[DFT-r2SCAN] As substituting for Si at the Σ5 (310)[001] symmetric tilt grain boundary in diamond-cubic Si, substituting for Si 0.9 Å from the boundary plane, charge +1, one solute atom per 0.94 nm² (remark: not checked against measurements; no finite-size charge correction): E_seg relative to a substitutional site in bulk Si (negative if bound) = -0.06 eV